| compound | symmetry | system | method | E_f [eV] |
|---|---|---|---|---|
| CsRbCd2P2 | P-3m1 | neutral Cs-on-Rb antisite, 24-atom cell, from the pure elements | r2SCAN+D4 | 0.08 |